Si cluster model Si(SiH3)3-H undergoing Si-H oxidation by H2O2 in water, no further explicit waters, etchant at 1 mol/L, one-step oxidation by DLPNO-CCSD(T)/CBS//B3LYP-D4 plus ωB97M-V/SMD solvation (remark: this method missed its lab check; a closed shell was kept, though an open one is lower) → transition-state Gibbs free energy relative to separated reactants, Si-O and H-O formation, Si-H and O-O cleavage and H transfer at 25 °C 136.0 kJ/mol
a bilayer of GaSe-type Ga2SeTe (Se-Ga-Ga-Te from the bottom) sliding from AbbA BaaB to AbbA CbbC stacking, sites lettered from the bottom, anions in capitals by rev-vdW-DF2 (remark: not checked against measurements) → lattice constant a (taken from the isolated layer and kept fixed) 3.945 Å, Δ(V_vac,top − V_vac,bottom) -30.3 mV, switchable 2D polarization (half the absolute change in out-of-plane dipole moment per unit area) 0.134 pC/m